Simulation summary

- baddeleyite-type HfO2, iron-for-hafnium substitution, net spin 6 μB at charge +2 and 5 μB at charge +1: DD-r2SCAN (remark: the same atoms are lower as another defect; the spin is unsure; such values missed their lab check) vertical transition energy for radiative electron capture, initial charge state +2 4.52 eV